First-principles data

Q: What does HSE06@PBE give for the AlGaN₂ (100) surface (Pmn2₁) (6.3 Å thin film)?
A: The electron affinity is 3.16 eV.